DFT results

Ru<sub>2</sub>MnSb [R-3m, No. 166]
functional: N12
net moment: 0.00 μB/atom